First-principles data

Compound, Symmetry, Case, Functional, Remark, Surface energy [J/m2]
NbO₄Y(001), P2/c, film thickness 5.3 Å, r2SCAN, -, 1.0
Al₂CaSi₂(112̄0), P3̄m1, film thickness 6.2 Å, RPBE, doubtful: it includes the strain energy of another functional's geometry, 0.9
hcp Sc(0001), -, film thickness 10.2 Å, PBEsol, -, 1.4
NbO₄Ru(100), Cmmm, film thickness 9.7 Å, PBEsol, -, 1.2